Calculated properties

Q: What does HSE06+SOC give for hole carriers in C2H3CuN4S (space group P21/c) (remark: The holes are so heavy that they may hop rather than move in bands, which the calculation assumes)?
A: The maximum S²σ/τ at 300 K is 12 ×10¹⁰ W/(m K² s), the maximum S²σ/τ at 600 K is 13 ×10¹⁰ W/(m K² s) and the maximum S²σ/τ at 900 K is 12 ×10¹⁰ W/(m K² s).

Task: estimate the r2SCAN result for CuSnBi (space group F-43m).
Answer: DOS at the Fermi level (SOC included) 0.36 per eV per atom

Task: estimate the r2SCAN+rVV10 with HSE06 band edges result for rhombohedral Bi2GeTe4(0001) covered by monoclinic AlGa3N4(010) [wurtzite (11-20)] (remark: this method missed its lab check).
Answer: conduction band offset ΔEc (positive if lower in Bi2GeTe4) 2.66 eV

Q: What does r2SCAN give for Pu2N2Se (space group P63/mmc)?
A: The energy of cohesion is 5.41 eV per atom and the ρ is 11.06 g/cm³.

Q: What does r2SCAN+U give for SrCrSi4O10 (space group P4/ncc) (at 300 K)?
A: The wavenumber below which vibrational modes carry 50% of the heat current is 108 cm-1.

Task: estimate the r2SCAN+rVV10 result for Au-197 Moessbauer spectrometry of C16H16Au2Cl4CuN10 (space group C2/m).
Answer: Au quadrupole splitting -5.00 mm/s, EFG tensor eigenvalue Vzz for Au -46.1 ×10²¹ V/m² and electric field gradient asymmetry η at the gold nucleus 0.36

Task: estimate the r2SCAN+SOC result for hole carriers in Bi2MgTe4 (space group R-3m) (remark: The undoped crystal's own electrons and holes change the coefficient by 10 μV/K or more up to 10¹⁸ per cm³ at 300 K, up to 10¹⁹ at 600 K and up to 10²⁰ at 900 K, and the second set's often at heavier doping and lower temperature too. Those values, of which some even have their sign reversed, hang on the gap, and on giving electrons and holes the same relaxation time. r2SCAN usually makes a gap too narrow. HSE06 gives these bands a gap of 0.16 eV).
Answer: maximum S²σ/τ at 300 K 5.0 ×10¹⁰ W/(m K² s), maximum S²σ/τ at 600 K 21 ×10¹⁰ W/(m K² s) and maximum S²σ/τ at 900 K 39 ×10¹⁰ W/(m K² s)

Q: What does r2SCAN give for LaPd2Au (space group R-3m)?
A: The EFG tensor eigenvalue Vzz for Au is 28.7 ×10²¹ V/m², the electric field gradient asymmetry η at the gold nucleus is 0.00, the Au quadrupolar coupling constant CQ (absolute value) is 380 MHz and the highest-frequency Au NQR line is 190 MHz.

Q: What does r2SCAN give for Ba2CoN2 (space group I4/mmm)?
A: The hole eff. mass (ab plane) is 6.1 m₀ and the effective hole mass along the crystallographic c axis is 30 m₀.

Q: What does r2SCAN+rVV10 give for monoclinic Sr2Ru3O10(110) deposited on orthorhombic Ba3P4(100) (remark: this method failed a lab check: work of separation)?
A: The work per unit area to separate the interface into two free surfaces is 3.13 J m-2.

Task: estimate the DD-RSH-CAM result for a vanadium atom occupying a lead lattice site in K2Pb(SO4)2 (space group R-3m).
Answer: (2+/1+) CTL above the VBM 0.99 eV

Task: estimate the r2SCAN+SOC result for VPd6Al (space group P4/mmm).
Answer: orbital magnetic moment of vanadium with spins along c 0.009 Bohr magnetons and m_orb(V) for M ∥ a 0.009 Bohr magnetons